Computed values

Hf2MnRh [Fm-3m], (110) slab, 9.0 Å film
functional: r²SCAN
computed band gap Eg: 0.00 eV

Mg5Zr4 [I4/mmm]
functional: EAM (force field)
volume per atom: 21.9 Å³ per atom